compound & space group & system & theory & remark & result \\
\hline
wurtzite GaN & P63mc & Ge on Ga's site next to Mn on Ga's site, net spin 4 μB at charge +1 and 5 μB at charge 0 & HISS & such values missed their lab check & ΔE$_{rel}$ at q = +1, initial geometry q = 0 0.70 eV; HR factor, q = +1, starting at the q = 0 geometry 11; effective vibrational quantum ħΩ at charge +1 along the generalized coordinate Q between charge states +1 and 0 57 meV; ΔE$_{rel}$ at q = 0, initial geometry q = +1 0.81 eV; HR factor, q = 0, starting at the q = +1 geometry 14; effective vibrational quantum ħΩ at charge 0 along the generalized coordinate Q between charge states +1 and 0 56 meV \\
InGaZnO4 & P2/m & Ga on Zn's site next to W on In's site, with its cations ordered, on the In site with 6 O neighbours at a mean 2.19 Å, net spin 1 μB at charge +3 and 2 μB at charge +2 & DD-r2SCAN & the pair isn't bound at some charges; such values missed their lab check & ΔE$_{rel}$ at q = +3, initial geometry q = +2 1.05 eV; HR factor, q = +3, starting at the q = +2 geometry 22; effective vibrational quantum ħΩ at charge +3 along the generalized coordinate Q between charge states +3 and +2 42 meV; ΔE$_{rel}$ at q = +2, initial geometry q = +3 1.04 eV; HR factor, q = +2, starting at the q = +3 geometry 23; effective vibrational quantum ħΩ at charge +2 along the generalized coordinate Q between charge states +3 and +2 41 meV \\
quartz (SiO$_2$) & P3$_2$21 & H–C complex (H$_\text{i}$–C$_\text{Si}$), net magnetization 1 μB (q = 0), 0 μB (q = -1), metastable geometry for q = 0 & DFT-HSE06 & one charge is never the lowest (negative U); such values missed their lab check & ΔE$_{rel}$ at q = 0, initial geometry q = -1 2.29 eV; HR factor, q = 0, starting at the q = -1 geometry 20; effective vibrational quantum ħΩ at charge 0 along the generalized coordinate Q between charge states 0 and -1 116 meV; ΔE$_{rel}$ at q = -1, initial geometry q = 0 2.99 eV; HR factor, q = -1, starting at the q = 0 geometry 30; effective vibrational quantum ħΩ at charge -1 along the generalized coordinate Q between charge states 0 and -1 98 meV \\
Si & - & substitutional O, spin state with total moment 1 μB for defect charge +1 and 0 μB for defect charge 0 & HISS & it has rearranged away from the named sites; a lower electronic state was found; from an extrapolated curve; such values missed their lab check & ΔE$_{rel}$ at q = +1, initial geometry q = 0 0.79 eV \\
monoclinic Ga$_2$O$_3$ & - & vacancy–Be complex (V$_\text{O}$–Be$_\text{Ga}$), mean bond lengths 1.84 Å to the 4 O neighbours of the Ga site and 1.91 Å to the 3 Ga neighbours of the O site, net magnetization 1 μB at charge 0 and 0 μB at charge -1, metastable configuration of charge -1 & DD-r2SCAN & one charge is never the lowest (negative U); such values missed their lab check & ΔE$_{rel}$ at q = 0, initial geometry q = -1 2.04 eV; HR factor, q = 0, starting at the q = -1 geometry 73; effective vibrational quantum ħΩ at charge 0 along the generalized coordinate Q between charge states 0 and -1 25 meV; effective vibrational quantum ħΩ at charge -1 along the generalized coordinate Q between charge states 0 and -1 23 meV \\
monoclinic ZrO2 & P21/c & interstitial C, net spin 0 μB at charge +2 and 1 μB at charge +1 & DD-r2SCAN & one charge is never the lowest (negative U); such values missed their lab check & ΔE$_{rel}$ at q = +2, initial geometry q = +1 1.68 eV; HR factor, q = +2, starting at the q = +1 geometry 33; effective vibrational quantum ħΩ at charge +2 along the generalized coordinate Q between charge states +2 and +1 48 meV; ΔE$_{rel}$ at q = +1, initial geometry q = +2 1.31 eV; HR factor, q = +1, starting at the q = +2 geometry 25; effective vibrational quantum ħΩ at charge +1 along the generalized coordinate Q between charge states +2 and +1 48 meV \\
α-Al$_2$O$_3$ & R$\bar{3}$c & vacancy–Y complex (V$_\text{O}$–Y$_\text{Al}$), spin state with total moment 1 μB for defect charge +1 and 0 μB for defect charge 0 & HISS & such values missed their lab check & ΔE$_{rel}$ at q = +1, initial geometry q = 0 1.54 eV; HR factor, q = +1, starting at the q = 0 geometry 23; effective vibrational quantum ħΩ at charge +1 along the generalized coordinate Q between charge states +1 and 0 60 meV; ΔE$_{rel}$ at q = 0, initial geometry q = +1 1.50 eV; HR factor, q = 0, starting at the q = +1 geometry 22; effective vibrational quantum ħΩ at charge 0 along the generalized coordinate Q between charge states +1 and 0 61 meV \\
4H-SiC & P63mc & Ge on Si's site next to interstitial H, on the quasi-cubic site of Si, net spin 0 μB at charge +1 and 1 μB at charge 0, in a metastable form at charge +1 & HISS & one charge is never the lowest (negative U); from an extrapolated curve; such values missed their lab check & ΔE$_{rel}$ at q = 0, initial geometry q = +1 1.66 eV \\
ZnO & - & Zn-site Os, spin state with total moment 1 μB for defect charge +3 and 0 μB for defect charge +2 & DFT-r2SCAN & such values missed their lab check & ΔE$_{rel}$ at q = +3, initial geometry q = +2 0.69 eV; HR factor, q = +3, starting at the q = +2 geometry 20; effective vibrational quantum ħΩ at charge +3 along the generalized coordinate Q between charge states +3 and +2 29 meV; ΔE$_{rel}$ at q = +2, initial geometry q = +3 0.73 eV; HR factor, q = +2, starting at the q = +3 geometry 20; effective vibrational quantum ħΩ at charge +2 along the generalized coordinate Q between charge states +3 and +2 30 meV \\
cubic Y$_2$O$_3$ & - & missing Y atom, Y site with 6 O ligands, mean bond length 2.28 Å, net spin moment 0 μB when the charge is -1 and 1 μB when it is -2, metastable geometry at charge -2 & HISS & one charge is never the lowest (negative U); a lower electronic state was found; such values missed their lab check & ΔE$_{rel}$ at q = -1, initial geometry q = -2 3.38 eV \\
AlN & - & vacancy–S complex (V$_\text{Al}$–S$_\text{N}$), net magnetization 2 μB (q = 0), 1 μB (q = -1), metastable geometry for q = -1 & DFT-r2SCAN & such values missed their lab check & ΔE$_{rel}$ at q = 0, initial geometry q = -1 0.58 eV; HR factor, q = 0, starting at the q = -1 geometry 8.9; effective vibrational quantum ħΩ at charge 0 along the generalized coordinate Q between charge states 0 and -1 53 meV; ΔE$_{rel}$ at q = -1, initial geometry q = 0 0.55 eV; HR factor, q = -1, starting at the q = 0 geometry 8.0; effective vibrational quantum ħΩ at charge -1 along the generalized coordinate Q between charge states 0 and -1 56 meV \\
cubic In$_2$O$_3$ & - & O–H complex (O$_\text{i}$–H$_\text{i}$), net magnetization 1 μB (q = +2), 0 μB (q = +1), metastable geometry for q = +2 & DFT-r2SCAN & the pair isn't bound at some charges; one charge would lose its carrier to a band; from an extrapolated curve; such values missed their lab check & ΔE$_{rel}$ at q = +2, initial geometry q = +1 0.72 eV; HR factor, q = +2, starting at the q = +1 geometry 26 \\
HfO2 & Pca21 & Mg on Hf's site, net spin 0 μB at charge 0 and 1 μB at charge -1 & DD-r2SCAN & one charge is never the lowest (negative U); from an extrapolated curve; such values missed their lab check & ΔE$_{rel}$ at q = 0, initial geometry q = -1 2.99 eV \\
sinoite (Si$_2$N$_2$O) & - & Si-site Bi, net magnetization 1 μB (q = -2), 0 μB (q = -3), metastable geometry for q = -2 & DFT-HSE06 & it has rearranged away from the named sites; one charge is never the lowest (negative U); the same atoms are lower as another defect; such values missed their lab check & ΔE$_{rel}$ at q = -2, initial geometry q = -3 1.05 eV; ΔE$_{rel}$ at q = -3, initial geometry q = -2 1.97 eV \\
C & Fd-3m & Ti on C's site, net spin 0 μB at charge 0 and 1 μB at charge -1 & DD-r2SCAN & such values missed their lab check & ΔE$_{rel}$ at q = 0, initial geometry q = -1 0.10 eV; HR factor, q = 0, starting at the q = -1 geometry 2.7; effective vibrational quantum ħΩ at charge 0 along the generalized coordinate Q between charge states 0 and -1 36 meV; ΔE$_{rel}$ at q = -1, initial geometry q = 0 0.76 eV; HR factor, q = -1, starting at the q = 0 geometry 24; effective vibrational quantum ħΩ at charge -1 along the generalized coordinate Q between charge states 0 and -1 32 meV \\
ordered Hf$_{0.5}$Zr$_{0.5}$O$_2$ & Pc & Hf-site Sb, net magnetization 0 μB (q = -3), 1 μB (q = -4), metastable geometry for q = -4 & HISS & one charge is never the lowest (negative U); the same atoms are lower as another defect; from an extrapolated curve; such values missed their lab check & ΔE$_{rel}$ at q = -4, initial geometry q = -3 1.59 eV; HR factor, q = -4, starting at the q = -3 geometry 53 \\
InP & - & Ni interstitial & DD-RSH-CAM & a lower state may be missing; unreliable, as a larger cell changes the relaxation energy greatly; this method missed its lab check on levels & structural relaxation energy after a defect of charge +2 captures an electron 0.19 eV \\
rutile SnO2 & P42/mnm & Cd on Sn's site, net spin 2 μB at charge 0 and 1 μB at charge -1 & DFT-HSE06 & such values missed their lab check & ΔE$_{rel}$ at q = 0, initial geometry q = -1 0.58 eV; HR factor, q = 0, starting at the q = -1 geometry 11; effective vibrational quantum ħΩ at charge 0 along the generalized coordinate Q between charge states 0 and -1 38 meV; ΔE$_{rel}$ at q = -1, initial geometry q = 0 0.61 eV; HR factor, q = -1, starting at the q = 0 geometry 11; effective vibrational quantum ħΩ at charge -1 along the generalized coordinate Q between charge states 0 and -1 41 meV \\
zinc-blende GaAs & F-43m & interstitial Ti, net spin 2 μB at charge +2 and 3 μB at charge +1 & HISS & such values missed their lab check & ΔE$_{rel}$ at q = +2, initial geometry q = +1 0.12 eV; HR factor, q = +2, starting at the q = +1 geometry 6.1; effective vibrational quantum ħΩ at charge +2 along the generalized coordinate Q between charge states +2 and +1 19 meV; ΔE$_{rel}$ at q = +1, initial geometry q = +2 0.12 eV; HR factor, q = +1, starting at the q = +2 geometry 5.9; effective vibrational quantum ħΩ at charge +1 along the generalized coordinate Q between charge states +2 and +1 20 meV \\
ordered Ga$_{0.5}$Al$_{0.5}$Sb & P$\bar{4}$m2 & Ga-site Ir, ordered alloy & r2SCAN+rVV10 with HSE06 band edges & a lower state may be missing; unreliable, as a larger cell changes the relaxation energy greatly & structural relaxation energy after a defect of charge +1 captures an electron 0.19 eV; ⟨ħω⟩ (e⁻ capture, initial q = +1) 15 meV \\
rhombohedral LaAlO$_3$ & R$\bar{3}$c & Al-site Ni, spin state with total moment 0 μB for defect charge +1 and 1 μB for defect charge 0 & DFT-HSE06 & such values missed their lab check & ΔE$_{rel}$ at q = +1, initial geometry q = 0 1.10 eV; HR factor, q = +1, starting at the q = 0 geometry 25; effective vibrational quantum ħΩ at charge +1 along the generalized coordinate Q between charge states +1 and 0 37 meV; ΔE$_{rel}$ at q = 0, initial geometry q = +1 1.20 eV; HR factor, q = 0, starting at the q = +1 geometry 28; effective vibrational quantum ħΩ at charge 0 along the generalized coordinate Q between charge states +1 and 0 37 meV \\
anatase TiO$_2$ & I4$_1$/amd & O-site N, net magnetization 1 μB (q = +2), 0 μB (q = +1), metastable geometry for q = +2 & DFT-HSE06 & one charge is never the lowest (negative U); such values missed their lab check & ΔE$_{rel}$ at q = +2, initial geometry q = +1 1.34 eV; HR factor, q = +2, starting at the q = +1 geometry 36; effective vibrational quantum ħΩ at charge +2 along the generalized coordinate Q between charge states +2 and +1 33 meV; ΔE$_{rel}$ at q = +1, initial geometry q = +2 1.25 eV; HR factor, q = +1, starting at the q = +2 geometry 33; effective vibrational quantum ħΩ at charge +1 along the generalized coordinate Q between charge states +2 and +1 33 meV \\